Computed values

AlGa₃I₄S₄ (Cm) / evGW@r²SCAN / calculated minimum vertical band gap 3.545 eV
ZnAlSbS (R3m) / HSE06 / calculated minimum vertical band gap 0.652 eV